Calculated properties

Ge3Se2S4 (space group P-1)
functional: HSE06@PBE
calculated band gap: 0.95 eV

CoNi2Cu2 (space group I4/mmm)
functional: WC
calculated band gap: 0.00 eV

WGe (space group P213)
functional: DFT (PBE)
calculated band gap: 0.00 eV

Li2Mg2CO (space group R3m), at 6 GPa
functional: DFT (r2SCAN)
calculated band gap: 0.00 eV

PbSiGe6 (space group Amm2), -1.6% uniaxial strain along [010]
functional: SCAN
calculated band gap: 0.00 eV

Li2TaNbO6 (space group R-3), +2.4% biaxial strain in the (0001) plane
functional: DFT (LDA)
calculated band gap: 2.74 eV

Ba3ZrTi2O9 (space group P4mm), +2% uniaxial strain along [100]
functional: DFT (PBEsol)
calculated band gap: 1.71 eV

Sc2H3P3O9 (space group P63/m), +2.4% biaxial strain in the (0001) plane
functional: HSE03
calculated band gap: 6.28 eV

Nb2O5 (space group I4/mmm)
functional: DFT (PBEsol)
calculated band gap: 0.99 eV
expt.: Nb2O5 (amorphous): band gap 3.4 eV

K5LiSe3 (space group P-62m), at 1 GPa
functional: r2SCANh
calculated band gap: 2.39 eV

dibismuth tritelluride (Bi2Te3), sheet
functional: hybrid DFT (HSE06)
calculated band gap: 1.56 eV

ScSbSTe2 (space group R3m)
functional: hybrid DFT (HSE06)
calculated band gap: 1.25 eV

rutile titanium(IV) oxide (space group P42/mnm), +0.75% biaxial strain in the (001) plane
functional: DFT (PBE)
calculated band gap: 1.81 eV
expt.: unstrained TiO2 (rutile, P42/mnm): band gap 3.0 eV (direct)

Cd2ZnSSe2 (space group Cm), -2% biaxial strain in the (100) plane
functional: HSE06@PBE
remark: doubtful: the k-mesh, or the interpolation on it, may be too coarse
calculated band gap: 1.61 eV

HfO2 (space group P42/nmc), +1.6% biaxial strain in the (001) plane
functional: DFT (PBEsol)
calculated band gap: 4.28 eV
expt.: unstrained HfO2 (phase not stated): band gap 5.68 eV

zinc-blende ZnS (space group F-43m)
functional: HSE06@PBE
calculated band gap: 3.40 eV
expt.: band gap 3.8 eV (sphalerite, p-type)

PbHfN2 (space group P3m1)
functional: r2SCAN+rVV10
calculated band gap: 1.30 eV

Hf3TiO8 (space group Cmmm)
functional: hybrid DFT (HSE06)
calculated band gap: 4.32 eV

Pb2CaMoO6 (space group Fm-3m), on the lattice of Ba2CaMoO6
functional: HSE06@PBE
calculated band gap: 3.40 eV

WMo3S8 (space group Cm)
functional: HSE06@PBE
remark: doubtful: the k-points may have missed a band edge, or a crossing of bands
calculated band gap: 1.31 eV

HfZrSn2Se8, sheet, -2.4% uniaxial strain along a shortest lattice vector
functional: DFT (PBEsol)
calculated band gap: 0.00 eV

Ta3VS7Se (space group P3m1)
functional: PBE+D3(BJ)
calculated band gap: 0.00 eV

Sn3PtSe8 (space group P-3m1), -2% biaxial strain in the (0001) plane
functional: rev-vdW-DF2
calculated band gap: 0.00 eV

SnCdO2 (space group P4mm), at 6 GPa
functional: HSE06@PBE
calculated band gap: 0.62 eV

SnSiGe2O8 (space group P-1), +1% biaxial strain in the (001) plane
functional: GW (G₀W₀@PBE)
calculated band gap: 3.77 eV

tetragonal barium metatitanate
functional: DFT (PBEsol)
calculated band gap: 1.84 eV
expt.: band gap 3.25 eV

MnCoNiPb (space group F-43m)
functional: DFT (PBE)
calculated band gap: 0.00 eV

SbGa2PAs2 (space group Imm2)
functional: DFT (PBE)
calculated band gap: 0.00 eV

antifluorite Rb2Se (space group Fm-3m), at 1 GPa
functional: SCAN
calculated band gap: 2.27 eV

ε-FeSi (space group P213)
functional: hybrid DFT (HSE06)
remark: doubtful: the step to a band edge, which was taken from another method's bands, may not hold here
calculated band gap: 1.37 eV
expt.: band gap 0.05 eV (B20 (ε))

HfZrTi2Ge4Si4 (space group C2)
functional: DFT (PBEsol)
calculated band gap: 0.00 eV

W2Mo2S3Se5 (space group P3m1), +1.5% biaxial strain in the (0001) plane, other dimensions held
functional: optB88-vdW
calculated band gap: 0.53 eV